Computed values

When the Zr3Ga2N2(10-17) surface (R-3m) is calculated with r2SCAN meta-GGA, the surface energy is 1.02 J/m2.

We ran r2SCAN meta-GGA on the K2TlIn3O6(10-1) surface (C2/m) and found that its surface energy is 0.53 J/m2.

When the In8AlAs9(100) surface (I-4m2) is calculated with r2SCAN+rVV10, the surface energy is 0.69 J/m2.

We ran r2SCAN meta-GGA on the CdPd7BrF15(011) surface (P1) (remark: may be polar) and found that its surface energy is 0.61 J/m2.

When the (0001) surface of Ba2P (R-3m) is calculated with r2SCAN meta-GGA, the surface energy is 0.23 J/m2.

We ran r2SCAN meta-GGA on the Ga5Rh3GeO14(21-34) surface (R3) (remark: may be polar) and found that its surface energy is 1.43 J/m2.

We ran r2SCAN meta-GGA on the Cu3Hg4Ga(210) surface (P4/mmm) and found that its surface energy is 0.36 J/m2.

We ran r2SCAN meta-GGA on the BaSr3HfSnO7S(010) surface (C2/m) and found that its surface energy is 1.09 J/m2.

When the double perovskite Ba2ScNbO6(210) surface is calculated with r2SCAN meta-GGA, the surface energy is 1.32 J/m2.

When the VMnCo3Si(10-11) surface (R3m) is calculated with r2SCAN meta-GGA, the surface energy is 2.36 J/m2.

We ran r2SCAN meta-GGA on the Sr16Bi7PdPtSc7O48(1-10) surface (P1) and found that its surface energy is 1.17 J/m2.

We ran r2SCAN meta-GGA on the Ag6Ga7O14(01-12) surface (R-3) and found that its surface energy is 1.17 J/m2.

We ran r2SCAN meta-GGA on the InAlO3(100) surface (C2/m) and found that its surface energy is 0.57 J/m2.

When the ordered MgIn0.25Ga1.75Te4(111) surface (P-4) is calculated with r2SCAN meta-GGA, the surface energy is 0.37 J/m2.

We ran r2SCAN meta-GGA on the Ba4Mg2Cd2SbAs3F4(010) surface (Cmm2) and found that its surface energy is 0.73 J/m2.

When the Ti4AgGa7Al4(101) surface (P-42m) is calculated with r2SCAN meta-GGA, the surface energy is 1.38 J/m2.

When the CoGa2Al(130) surface (Cmcm) is calculated with r2SCAN meta-GGA, the surface energy is 1.31 J/m2.

When the (001) surface of PmCdF5 (P-1) is calculated with r2SCAN+rVV10, the surface energy is 0.77 J/m2.

When the ordered RbInTe1.5Se0.5(001) surface (Fmm2) is calculated with r2SCAN+rVV10, the surface energy is 0.31 J/m2.

When the LuPa3N4(110) surface (P4/nmm) is calculated with GGA-PBEsol, the surface energy is 1.76 J/m2.

We ran r2SCAN meta-GGA on the Ba2GaNbO6(311) surface (Fm-3m) and found that its surface energy is 1.11 J/m2.

We ran r2SCAN meta-GGA on the silver metasilicate(021) surface (P212121) (remark: may be polar) and found that its surface energy is 0.87 J/m2.

We ran r2SCAN+U on the Fe9O10(001) surface (P-1) and found that its surface energy is 0.14 J/m2.

We ran r2SCAN+rVV10 on the SrAl2Te4(100) surface (Fddd) (remark: may be polar) and found that its surface energy is 0.81 J/m2.